DFT-r2SCAN gives Hf3Co2Zn3 (Cmcm) an average volume per atom of 16 Å^3/atom.
DFT-r2SCAN gives the (11-2) surface of Mn3Ga4 (C2/m) (remark: on (11−2), N next to Ga and Mn, H to Mn) a dissociation barrier of adsorbed NH3 (r2SCAN) of 1.51 eV, a ΔE‡_diss from NH3(g) (r²SCAN) of 0.53 eV, a DFT-r2SCAN energy of side-by-side NH3 dissociation products of -0.37 eV and a transition-state energy ETS for dissociative adsorption of NH3 (r²SCAN) of 0.532 eV.
r2SCANh predicts that triclinic ZrBe8Sn7As12P4 (#1) has an average volume per atom of 22 Å^3/atom.
r2SCAN+U (on a learned potential's structures, which DFT didn't relax again where its forces were small, with any size correction from that potential's own relaxations) gives orthorhombic MgFeSiO4 (#62) (ion: Cu, by: interstitial, directions: 1) a diffusion barrier of interstitial copper along the most favourable path of 1.703 eV.
HSE06 with spin-orbit coupling where it matters, at 300 K predicts that orthorhombic BeGeN2 (#26) has an n-type DOS effective mass md* at the HSE06 level of 0.31 mₑ.
r2SCANh gives BiIn31N32 (Pm-3m) an enthalpy of formation of 0.1 eV atom⁻¹.
DFT-r2SCAN gives monoclinic Cu2HgSiSe3S (#8) an enthalpy of formation of -0.4 eV atom⁻¹.
DFT-HSE06 predicts that BaErCuS3 (Cmcm) (remark: 4f levels left out) has a computed VBM–CBM gap of 2.1 eV.
r2SCAN+rVV10 predicts that orthorhombic HgCd2Se2S (#36) has an enthalpy of formation of -0.6 eV atom⁻¹.
r2SCAN+U predicts that ZnMnGeO4 (Pnma) has a theoretical density of 5.19 g/cm³ and a ΔE vs. competing phases of 23 meV atom⁻¹.
DFT-HSE06 predicts that monoclinic Hf12Sn3IrO32 (#5) has a computed VBM–CBM gap of 2.0 eV.
a learned potential (on structures that it relaxed and DFT didn't) gives orthorhombic CaMn2O4 (#57) (ion: Cu, by: interstitial, directions: 1) a MLFF-predicted migration energy Em of Cu_i along the easiest route of 1.782 eV.